r²SCAN predicts that an H atom (neighbours Zn at 1.66 Å (which has 3 O), In at 1.87 Å (5 O), Zn at 1.97 Å (4 O); nearest O at 2.45 and 2.48 Å) at an O vacancy holding one H (charge -1; as H on metal; the missing O was bonded to 1 In, 1 Ga and 2 Zn; nearest metals Zn at 1.6 Å, Zn at 1.9 Å, Ga at 2.2 Å, In at 2.6 Å and Ga at 3.0 Å) in amorphous InGaZnO4 (cooled at 3 K/ps) (remark: such values missed their lab check, which had only other elements; a learned potential made the glass; metals trap two of the electrons, and in HSE06 such forms are almost never as stable as charge +1) has a nuclear quadrupole coupling constant C_Q of ²H of 0.039 MHz and an asymmetry parameter η of the electric field gradient tensor of 0.87.
r²SCAN gives an H atom (neighbours In at 2.09 Å (which has 5 O), In at 2.18 Å (5 O), In at 2.18 Å (5 O); nearest O at 2.39 and 2.59 Å) at an O vacancy holding two H (charge 0; as two H on metals; the missing O was bonded to 3 In and 1 Ga; nearest metals In at 2.2 Å, In at 2.2 Å, In at 2.2 Å, Ga at 2.3 Å and In at 3.1 Å) in amorphous In-Ga-Zn-O (In:Ga:Zn = 4:1:1) (remark: such values missed their lab check, which had only other elements; a learned potential made the glass) a nuclear quadrupole coupling constant C_Q of ²H of -0.016 MHz and an asymmetry parameter η of the electric field gradient tensor of 0.77.
HSE06 on r2SCAN geometries predicts that an H atom (of a hydroxyl; nearest O at 0.970 and 2.46 Å; its O has Zn at 1.98 Å (which has 4 O), In at 2.19 Å (5 O), In at 2.53 Å (6 O)) at interstitial H (charge +1; as a hydroxyl; nearest metals Zn at 2.3 Å, In at 2.6 Å, In at 2.8 Å, Ga at 2.8 Å and Zn at 3.3 Å) in amorphous In-Ga-Zn-O (In:Ga:Zn = 1:1:2) (remark: such values missed their lab check, which had only other elements; a learned potential made the glass) has a nuclear quadrupole coupling constant C_Q of ²H of 0.292 MHz and an asymmetry parameter η of the electric field gradient tensor of 0.03.
r²SCAN predicts that an H atom (neighbours In at 1.79 Å (which has 5 O), Zn at 1.85 Å (4 O); nearest O at 2.42 and 2.48 Å) at interstitial H (charge -1; as H on metal; nearest metals In at 1.8 Å, Zn at 1.9 Å, Ga at 2.7 Å, In at 2.9 Å and In at 3.3 Å) in amorphous In-Ga-Zn oxide (In:Ga:Zn = 3:1:1) (remark: such values missed their lab check, which had only other elements; a learned potential made the glass; usually not the lowest form at this charge) has a nuclear quadrupole coupling constant C_Q of ²H of 0.042 MHz and an asymmetry parameter η of the electric field gradient tensor of 0.69.
r²SCAN gives an H atom (of a hydroxyl; nearest O at 0.970 and 2.39 Å; its O has In at 2.20 Å (which has 5 O), In at 2.27 Å (6 O), In at 2.42 Å (6 O)) at interstitial H (charge +1; as a hydroxyl; nearest metals In at 2.6 Å, In at 2.7 Å, In at 2.7 Å, Zn at 2.8 Å and Ga at 3.2 Å) in amorphous In-Ga-Zn-O (In:Ga:Zn = 2:1:1) (remark: such values missed their lab check, which had only other elements; a learned potential made the glass) a nuclear quadrupole coupling constant C_Q of ²H of 0.292 MHz and an asymmetry parameter η of the electric field gradient tensor of 0.04.
HSE06 on r2SCAN geometries gives an H atom (neighbours In at 1.82 Å (which has 5 O), In at 1.86 Å (4 O); nearest O at 2.49 and 2.58 Å) at interstitial H (charge -1; as H on metal; nearest metals In at 1.8 Å, In at 1.9 Å, Ga at 3.1 Å, In at 3.2 Å and In at 3.4 Å) in amorphous In-Ga oxide (In:Ga = 3:1) (remark: such values missed their lab check, which had only other elements; a learned potential made the glass; usually not the lowest form at this charge; includes a lasting rearrangement of the glass) a nuclear quadrupole coupling constant C_Q of ²H of 0.082 MHz and an asymmetry parameter η of the electric field gradient tensor of 0.12.
HSE06 on r2SCAN geometries predicts that an H atom (neighbours In at 1.75 Å (which has 4 O); nearest O at 2.89 and 2.96 Å) at an O vacancy holding one H (charge +1; as H on metal; the missing O was bonded to 2 In and 2 Zn; nearest metals In at 2.1 Å, In at 2.3 Å, Zn at 2.5 Å, Zn at 3.1 Å and In at 3.7 Å) in amorphous In-Ga-Zn-O (In:Ga:Zn = 2:1:2) (remark: such values missed their lab check, which had only other elements; a learned potential made the glass) has a nuclear quadrupole coupling constant C_Q of ²H of 0.058 MHz and an asymmetry parameter η of the electric field gradient tensor of 0.06.
HSE06 on r2SCAN geometries gives an H atom (neighbours In at 1.75 Å (which has 4 O); nearest O at 2.44 and 2.63 Å) at interstitial H (charge -1; as H on metal; nearest metals In at 1.8 Å, In at 2.5 Å, In at 2.9 Å, In at 3.2 Å and Zn at 3.3 Å) in amorphous In-Ga-Zn-O (In:Ga:Zn = 2:1:3) (remark: such values missed their lab check, which had only other elements; a learned potential made the glass; usually not the lowest form at this charge) a nuclear quadrupole coupling constant C_Q of ²H of 0.057 MHz and an asymmetry parameter η of the electric field gradient tensor of 0.06.
LAK on r2SCAN geometries gives an H atom (neighbours Ga at 1.81 Å (which has 4 O), In at 2.00 Å (5 O), In at 2.30 Å (5 O); nearest O at 2.40 and 2.40 Å) at an O vacancy holding two H (charge +2; as one H on metal and a hydroxyl; the missing O was bonded to 2 In and 1 Ga; nearest metals Ga at 1.9 Å, In at 2.1 Å, In at 2.2 Å, Ga at 3.2 Å and Ga at 3.2 Å) in amorphous In-Ga-Zn-O (In:Ga:Zn = 1:3:2) (remark: such values missed their lab check, which had only other elements; a learned potential made the glass) a nuclear quadrupole coupling constant C_Q of ²H of -0.032 MHz and an asymmetry parameter η of the electric field gradient tensor of 0.56.
r²SCAN predicts that an H atom (of a hydroxyl; nearest O at 0.995 and 1.74 Å; its O has Ga at 1.92 Å (which has 5 O), Zn at 2.00 Å (4 O)) at interstitial H (charge +1; as a hydroxyl; nearest metals Ga at 2.3 Å, Zn at 2.5 Å, Zn at 2.9 Å, In at 3.0 Å and In at 3.1 Å) in amorphous In-Ga-Zn-O (In:Ga:Zn = 2:2:1) (remark: such values missed their lab check, which had only other elements; a learned potential made the glass) has a nuclear quadrupole coupling constant C_Q of ²H of 0.209 MHz and an asymmetry parameter η of the electric field gradient tensor of 0.08.
HSE06 on r2SCAN geometries predicts that an H atom (of a hydroxyl; nearest O at 0.996 and 1.73 Å; its O has Zn at 2.05 Å (which has 4 O), In at 2.21 Å (6 O), Zn at 2.30 Å (5 O)) at interstitial H (charge +1; as a hydroxyl; nearest metals Zn at 2.4 Å, In at 2.7 Å, In at 2.7 Å, Zn at 2.8 Å and In at 2.9 Å) in non-crystalline In-Zn oxide of metal composition In:Zn = 2:1 (remark: such values missed their lab check, which had only other elements; a learned potential made the glass; includes a lasting rearrangement of the glass) has a nuclear quadrupole coupling constant C_Q of ²H of 0.205 MHz and an asymmetry parameter η of the electric field gradient tensor of 0.02.
LAK on r2SCAN geometries gives an H atom (neighbours Ga at 1.58 Å (which has 2 O), In at 2.17 Å (5 O); nearest O at 2.40 and 2.66 Å) at an O vacancy holding two H (charge 0; as two H on metals; the missing O was bonded to 2 In, 1 Ga and 1 Zn; nearest metals In at 1.8 Å, Ga at 2.1 Å, Zn at 2.4 Å, In at 2.4 Å and In at 3.4 Å) in amorphous In-Ga-Zn-O (In:Ga:Zn = 2:3:1) (remark: such values missed their lab check, which had only other elements; a learned potential made the glass) a nuclear quadrupole coupling constant C_Q of ²H of 0.086 MHz and an asymmetry parameter η of the electric field gradient tensor of 0.07.
r²SCAN gives an H atom (neighbours In at 1.76 Å (which has 4 O), Zn at 1.93 Å (3 O); nearest O at 2.41 and 2.43 Å) at an O vacancy holding one H (charge -1; as H on metal; the missing O was bonded to 2 In, 1 Ga and 1 Zn; nearest metals In at 2.0 Å, Zn at 2.0 Å, Ga at 2.5 Å, In at 2.6 Å and Zn at 3.1 Å) in amorphous In-Ga-Zn oxide (In:Ga:Zn = 1:3:6) (remark: such values missed their lab check, which had only other elements; a learned potential made the glass; the structure isn't a minimum in HSE06; metals trap two of the electrons, and in HSE06 such forms are almost never as stable as charge +1; includes a lasting rearrangement of the glass) a nuclear quadrupole coupling constant C_Q of ²H of 0.061 MHz and an asymmetry parameter η of the electric field gradient tensor of 0.12.
HSE06 on r2SCAN geometries gives an H atom (neighbours Ga at 1.63 Å (which has 4 O), Ga at 1.84 Å (5 O); nearest O at 2.43 and 2.49 Å) at an O vacancy holding one H (charge -1; as H on metal; the missing O was bonded to 2 In and 2 Ga; nearest metals Ga at 1.9 Å, Ga at 2.4 Å, In at 2.5 Å, In at 2.6 Å and In at 2.7 Å) in non-crystalline In-Ga oxide of metal composition In:Ga = 1:2 (remark: such values missed their lab check, which had only other elements; a learned potential made the glass; metals trap two of the electrons, and in HSE06 such forms are almost never as stable as charge +1) a nuclear quadrupole coupling constant C_Q of ²H of 0.085 MHz and an asymmetry parameter η of the electric field gradient tensor of 0.11.
LAK on r2SCAN geometries gives an H atom (of a hydroxyl; nearest O at 0.981 and 1.98 Å; its O has Ga at 2.03 Å (which has 5 O), Ga at 2.05 Å (5 O), Zn at 2.22 Å (5 O)) at interstitial H (charge +1; as a hydroxyl; nearest metals Ga at 2.4 Å, Ga at 2.4 Å, Zn at 2.4 Å, Ga at 2.7 Å and Zn at 2.9 Å) in amorphous In-Ga-Zn-O (In:Ga:Zn = 1:2:1) (remark: such values missed their lab check, which had only other elements; a learned potential made the glass) a nuclear quadrupole coupling constant C_Q of ²H of 0.243 MHz and an asymmetry parameter η of the electric field gradient tensor of 0.04.
LAK on r2SCAN geometries gives an H atom (neighbours Zn at 1.67 Å (which has 3 O), Zn at 1.81 Å (3 O); nearest O at 2.84 and 2.84 Å) at an O vacancy holding two H (charge +2; as one H on metal and a hydroxyl; the missing O was bonded to 1 In and 3 Zn; nearest metals Zn at 2.0 Å, Zn at 2.3 Å, Zn at 2.4 Å, In at 2.4 Å and Zn at 3.2 Å) in non-crystalline In-Zn oxide of metal composition In:Zn = 1:3 (remark: such values missed their lab check, which had only other elements; a learned potential made the glass) a nuclear quadrupole coupling constant C_Q of ²H of 0.038 MHz and an asymmetry parameter η of the electric field gradient tensor of 0.87.
r²SCAN predicts that an H atom (neighbours In at 1.78 Å (which has 5 O), Ga at 2.16 Å (4 O); nearest O at 2.35 and 2.54 Å) at interstitial H (charge -1; as H on metal; nearest metals In at 1.8 Å, Ga at 2.2 Å, Zn at 2.3 Å, In at 3.1 Å and In at 3.3 Å) in amorphous In-Ga-Zn-O (In:Ga:Zn = 3:1:2) (remark: such values missed their lab check, which had only other elements; a learned potential made the glass; usually not the lowest form at this charge) has a nuclear quadrupole coupling constant C_Q of ²H of 0.061 MHz and an asymmetry parameter η of the electric field gradient tensor of 0.12.
LAK on r2SCAN geometries predicts that an H atom (of a hydroxyl; nearest O at 0.969 and 2.47 Å; its O has Ga at 1.92 Å (which has 5 O), In at 2.21 Å (6 O), In at 2.52 Å (6 O)) at interstitial H (charge +1; as a hydroxyl; nearest metals Ga at 2.4 Å, In at 2.6 Å, Ga at 2.9 Å, In at 3.0 Å and In at 3.2 Å) in non-crystalline In-Ga oxide of metal composition In:Ga = 1:1 (remark: such values missed their lab check, which had only other elements; a learned potential made the glass) has a nuclear quadrupole coupling constant C_Q of ²H of 0.290 MHz and an asymmetry parameter η of the electric field gradient tensor of 0.05.
LAK on r2SCAN geometries predicts that an H atom (of a hydroxyl; nearest O at 0.971 and 2.35 Å; its O has In at 2.30 Å (which has 6 O), In at 2.33 Å (5 O), In at 2.33 Å (5 O)) at interstitial H (charge -1; as a hydroxyl; nearest metals Zn at 2.5 Å, In at 2.7 Å, In at 2.7 Å, In at 2.9 Å and Ga at 3.1 Å) in amorphous In-Ga-Zn oxide (In:Ga:Zn = 4:2:3) (remark: such values missed their lab check, which had only other elements; a learned potential made the glass; it may ionize in a larger cell; metals trap two of the electrons, and in HSE06 such forms are almost never as stable as charge +1) has a nuclear quadrupole coupling constant C_Q of ²H of 0.286 MHz and an asymmetry parameter η of the electric field gradient tensor of 0.01.
r²SCAN gives an H atom (neighbours Ga at 1.72 Å (which has 4 O), Ga at 1.87 Å (4 O); nearest O at 2.62 and 2.62 Å) at an O vacancy holding one H (charge +1; as H on metal; the missing O was bonded to 3 Ga; nearest metals Ga at 1.9 Å, Ga at 2.1 Å, Ga at 2.3 Å, In at 3.0 Å and Ga at 3.4 Å) in non-crystalline In-Ga oxide of metal composition In:Ga = 1:5 (remark: such values missed their lab check, which had only other elements; a learned potential made the glass) a nuclear quadrupole coupling constant C_Q of ²H of 0.061 MHz and an asymmetry parameter η of the electric field gradient tensor of 0.19.
LAK on r2SCAN geometries gives an H atom (of a hydroxyl; nearest O at 1.006 and 1.63 Å; its O has In at 2.13 Å (which has 5 O), In at 2.21 Å (5 O), In at 2.47 Å (6 O)) at an O vacancy holding two H (charge +2; as one H on metal and a hydroxyl; the missing O was bonded to 3 In; nearest metals In at 2.0 Å, In at 2.3 Å, In at 2.6 Å, In at 2.9 Å and In at 3.3 Å) in amorphous In-Ga-Zn-O (In:Ga:Zn = 5:1:6) (remark: such values missed their lab check, which had only other elements; a learned potential made the glass) a nuclear quadrupole coupling constant C_Q of ²H of 0.177 MHz and an asymmetry parameter η of the electric field gradient tensor of 0.06.
HSE06 on r2SCAN geometries gives an H atom (neighbours Zn at 1.62 Å (which has 3 O), Zn at 1.73 Å (3 O); nearest O at 2.53 and 2.77 Å) at interstitial H (charge -1; as H on metal; nearest metals Zn at 1.6 Å, Zn at 1.7 Å, Zn at 3.2 Å, Zn at 3.2 Å and Zn at 3.2 Å) in non-crystalline Ga-Zn oxide of metal composition Ga:Zn = 1:5 (remark: such values missed their lab check, which had only other elements; a learned potential made the glass; usually not the lowest form at this charge) a nuclear quadrupole coupling constant C_Q of ²H of 0.052 MHz and an asymmetry parameter η of the electric field gradient tensor of 0.82.
r²SCAN predicts that an H atom (neighbours Zn at 1.64 Å (which has 4 O), Zn at 1.79 Å (4 O); nearest O at 2.46 and 2.68 Å) at interstitial H (charge -1; as H on metal; nearest metals Zn at 1.6 Å, Zn at 1.8 Å, Ga at 2.8 Å, Ga at 2.9 Å and Ga at 3.1 Å) in non-crystalline Ga-Zn oxide of metal composition Ga:Zn = 1:2 (remark: such values missed their lab check, which had only other elements; a learned potential made the glass; usually not the lowest form at this charge) has a nuclear quadrupole coupling constant C_Q of ²H of 0.060 MHz and an asymmetry parameter η of the electric field gradient tensor of 0.32.
LAK on r2SCAN geometries gives an H atom (of a hydroxyl; nearest O at 0.966 and 2.38 Å; its O has Zn at 1.99 Å (which has 4 O), Zn at 2.04 Å (4 O), Zn at 2.10 Å (5 O)) at interstitial H (charge +1; as a hydroxyl; nearest metals Zn at 2.3 Å, Zn at 2.4 Å, Zn at 2.4 Å, Zn at 2.5 Å and Zn at 2.9 Å) in non-crystalline In-Zn oxide of metal composition In:Zn = 1:5 (remark: such values missed their lab check, which had only other elements; a learned potential made the glass; includes a lasting rearrangement of the glass) a nuclear quadrupole coupling constant C_Q of ²H of 0.302 MHz and an asymmetry parameter η of the electric field gradient tensor of 0.01.
LAK on r2SCAN geometries predicts that an H atom (neighbours Zn at 1.83 Å (which has 3 O), In at 1.95 Å (4 O), In at 2.16 Å (5 O); nearest O at 2.72 and 2.75 Å) at an O vacancy holding one H (charge +1; as H on metal; the missing O was bonded to 2 In and 2 Zn; nearest metals Zn at 1.9 Å, In at 2.1 Å, In at 2.3 Å, Zn at 2.9 Å and Zn at 3.5 Å) in non-crystalline In-Zn oxide of metal composition In:Zn = 1:2 (remark: such values missed their lab check, which had only other elements; a learned potential made the glass; the sign means little, as η is near 1) has a nuclear quadrupole coupling constant C_Q of ²H of 0.035 MHz and an asymmetry parameter η of the electric field gradient tensor of 0.90.